compound	space group	case	theory	result
Ag2Mg3Te4	P-43m, no. 215	-	DFT (PBEsol)	volume 30.2 Å³ per atom
In2TeS	Fmmm	+0.8% biaxial strain in the (001) plane	DFT (r2SCAN)	calculated smallest direct gap 0.208 eV